Simulation summary

Compound	Case	Functional	Remark	Result
am-InGaZnO₄	O atom (neighbours Ga at 1.93 Å (which has 5 O), Zn at 1.93 Å (5 O), Zn at 1.96 Å (3 O), In at 2.54 Å (6 O); 2.88 Å from the defect) at interstitial H (charge -1; as H on metal; nearest metals Zn at 1.6 Å, Zn at 1.7 Å, In at 3.2 Å, In at 3.2 Å and Ga at 3.3 Å)	HSE06 on r2SCAN geometries	such values missed their lab check; a learned potential made the glass; usually not the lowest form at this charge; the sign means little, as η is near 1	¹⁷O quadrupole coupling constant (C_Q) 1.33 MHz; ηQ 0.98
amorphous In-Zn oxide (In:Zn = 1:5)	O atom (bonded to 2 In and 3 Zn at 1.95 to 2.52 Å), defect-free, quenched sample 1	HSE06 on r2SCAN geometries	such values missed their lab check; a learned potential made the glass	¹⁷O quadrupole coupling constant (C_Q) -1.76 MHz
amorphous 3:1:2 indium-gallium-zinc oxide	O atom (bonded to 2 In and 1 Zn at 1.92 to 2.11 Å), defect-free, quenched sample 6	LAK on r2SCAN geometries	such values missed their lab check; a learned potential made the glass	¹⁷O quadrupole coupling constant (C_Q) 4.85 MHz
amorphous 1:2:1 indium-gallium-zinc oxide	O atom (bonded to 2 Ga and 2 Zn at 1.87 to 2.17 Å), defect-free, quenched sample 2	HSE06 on r2SCAN geometries	such values missed their lab check; a learned potential made the glass	¹⁷O quadrupole coupling constant (C_Q) 3.17 MHz